[DD-PBE0 on HSE06 geometries] corundum (Al₂O₃), vacancy–Y defect pair (V_O–Y_Al), charge +1, spin 1/2, about C1 symmetry, nucleus: O with 4 Al at 1.88 to 2.09 Å, 1.94 Å from the atom with the most spin: isotropic part of the ¹⁷O hyperfine tensor = -18.8 MHz, ¹⁷O dipolar hyperfine coupling T (A∥ = a_iso + 2T) = -4.11 MHz, quadrupolar coupling constant χ of oxygen-17 = 1.18 MHz, Voronoi spin population of the atom = 0.030 electrons